First-principles data

the bcc Mo(001) / 6.7 F atoms per nm² / bcc Mo(001) junction, listed from the bottom up, close-packed rows parallel by r2SCAN meta-GGA (remark: an idealized interface; a lower electronic state may exist) => mean Bader charge of the interlayer's F atoms -0.76 e, nearest-neighbour F–Mo spacing (minimum) 2.08 Å